DFT results

Task: estimate the r²SCAN result for SrIrRhB2 (space group F222) (1/1 superlattice).
Answer: mean distance from Rh to its 4 nearest neighbours 2.143 Å